DFT results

Calculations on the gas-phase reaction Ru(chd)(CO)2 + Si(NH2)4 → RuH(NHSi(NH2)3)(chd)(CO)2 (second reactant: a molecular model of an amino group; surface modeled: silicon nitride; chd: 1,3-cyclohexadiene) with PW6B95-D3(BJ)//ωB97X-D3(BJ) (remark: not checked against measurements; a species has a lower, rearranged form; the path may end in a higher isomer of the product) yield a ΔH$_{rxn}$ at 298 K of 31.1 kJ/mol. Calculations on a neutral Ca atom interacting with a neutral Te atom in vacuum (lowest electronic state found, relative to the separated-atom limit) with scalar-relativistic r²SCAN (remark: not checked against measurements) yield a V(r = 2 Å) of 1.676 eV, a V(r = 2.2 Å) of -1.354 eV and a V(r = 2.4 Å) of -2.716 eV.